formula	system	functional	remark	result
fluorinated m-HfO₂(1̄11) at a coverage of 18.3 F atoms nm⁻²	surface Hf atom (bonded to 3 O and 4 F, and to C of the adsorbate; 2.2 Å below the adsorbate-free surface's top heavy atom) beside intact adsorbed AlMe3, areal coverage of 0.76 per square nanometer	PBEsol ΔSCF on r2SCAN+rVV10 geometries	its lab check passed, but had no case like this; the surface is metastable, as it has a lower form; partly dissociated, with a bond stretched by over 18%; its calibration, in a metal, may not carry over; at best metastable, as a reacted form is lower; a bond of the surface opens; less sure, as electrons probably drifted into a level that the hole pulls down; less sure for a transition metal in a compound	BE(Hf 4f7/2) relative to E_vac of the surface prior to adsorption (single-line experimental calibration) 23.86 eV
anatase TiO₂	substitutional F impurity at the O site adjacent to a substitutional Mg impurity at the Ti site, 0 charge state, S = 1/2, near-C2v symmetry	HSE06 hybrid DFT	this charge is never the stable one	total net spin on fluorine atoms 0.00 electrons; total net spin on magnesium atoms 0.00 electrons; total net spin on oxygen atoms 1.05 electrons; total net spin on titanium atoms -0.05 electrons
an O vacancy near the interface of Hf0.5Zr0.5O2/SiO2 on Si(001)	1.3 Å into the amorphous SiO2 from interface 4, the lower (001) face of Si against SiO2, at a site bonded to 2 Si	HISS	one site in one model; one charge is only metastable; the same calculation in HSE06 missed its lab check	E(+2/0) − EV, with EV of Si -0.21 eV; E(+1/0) − EV, with EV of Si -0.70 eV
Rh(C5HF6O2)(CO) adsorbed on Rh(100)	hfac: hexafluoroacetylacetonate	r2SCAN+rVV10//rev-vdW-DF2	the same calculation in rev-vdW-DF2 missed its lab check	energy of formation from Rh(s), CH₄(g), H₂O(g), HF(g) and H₂(g) 9.42 eV
α-cristobalite SiO2(101) with 4.9 NH2 per nm²	etch step (*O)2SiF2 + HF(g) → (*O)SiF3 + *OH (HF breaking the Si-O back bond; once the site has reacted with 1 HF), 1.63 nm² cell	r2SCAN+rVV10	the surface is metastable, as it has a lower form	equilibrium length of the product's new Si-F bond 1.63 Å; equilibrium length of the product's new O-H bond 0.97 Å
the aqueous cleavage of the Si-O bond of SiF3-OSi(OH)3 (a cluster model of SiO2) by F⁻	4 further explicit waters, etchant at 1 mol/L, associative path	ωB97M-V/C-PCM//B3LYP-D4	this method missed its lab check; in ωB97M-V/SMD it lies below a neighboring minimum, so is no barrier from that side	TS3 Gibbs energy vs. free reactants (2 H transfers, 25 °C) -7.8 kJ/mol; ΔG(TS4) vs. separated reactants (H transfer, 25 °C) -14.1 kJ/mol
SiCN etching in water (cluster Si(CH₂SiH₃)(OH)₂-NHSiH₃, Si-N bond broken by 2 HF)	3 additional explicit water molecules, 1 M preassociated etchant, associative pathway	PBE0-D3(BJ)/SMD//B3LYP-D4	this method missed its lab check; ωB97M-V's Si-N barriers are far below those from measured etch rates	free energy of activation ΔG_act (25 °C, max. rise from reactants or any prior minimum) 44.7 kJ/mol; log10 of the pseudo-first-order Eyring rate constant per bond in s⁻¹ at 25 °C and 1 mol/L preassociated etchant 5.0
(101̄0) surface of GaN with one NH₂ group bonded to each outermost gallium and one hydrogen atom to each outermost nitrogen	band of the symmetric Si-C stretch of CH3 bonded to Si (one mode per cell) at the reacting site after the step N-H* + SiMe3(NMe2) → N-SiMe3* + HNMe2, cell area 1.0 nm²	r2SCAN+rVV10	not checked against measurements; the product may have lower forms	IR band intensity per simulation cell (electric field along the surface normal) 0.1 km/mol
the reaction Ru(dmpd)2* + O* → Ru(dmpd)* + CH3C(CH2)CHC(CH2)(CH3)O* on Ru(10-15) precovered with 5.9 O per nm²	1.69 nm² cell, dmpd: 2,4-dimethylpentadienyl	harmonic transition-state theory on rev-vdW-DF2	this method missed its lab check on clean surfaces' barriers; the layer rearranges into a higher form than its reference, and a lower one may exist; the search may have missed a lower arrangement of the layer; DFT didn't follow the whole path; may be too fast, as any rise to the separated fragments isn't counted	log10 of the forward rate constant in site⁻¹ s⁻¹ at 200 °C and unit coverages -1.9; log10 of the forward rate constant in site⁻¹ s⁻¹ at 300 °C and unit coverages 1.0; log10 of the forward rate constant in site⁻¹ s⁻¹ at 400 °C and unit coverages 3.1
a-InGaZnO₄ surface at a coverage of 6.9 OH/nm²	band of the O-H stretch of hydrogen-bonded OH bonded to Ga and In (one mode per cell) at the reacting site before the step O-H* + AlMe3 → O-AlMe2* + CH4, cell area 1.2 nm²	r2SCAN+rVV10	one small patch, and a learned potential made the glass	⟨d⟩ of the stretching bonds 0.983 Å; Cartesian interatomic force constant along the bond 40.0 eV/Å²; dHB(H···O) 1.81 Å
reaction SiH₂I₂* → SiHI₂* + H* on Ru/Si-terminated CsCl-type RuSi(110) with 3.1 PF₃ per nm² preadsorbed	surface cell area 0.97 nm²	r2SCAN+rVV10//rev-vdW-DF2	the same calculation in rev-vdW-DF2 missed its lab check on clean surfaces' barriers; it may split as it lands	Ea from the adsorbed reactant 0.09 eV
Si	interstitial F adjacent to interstitial O, total spin moment of 0 μB in the +1 charge state and 1 μB in the 0 charge state	HSE06 hybrid DFT	one charge is never the lowest (negative U)	(0/+1) charge transition level above the VBM 1.06 eV; (0/+1) charge transition level below the CBM 0.08 eV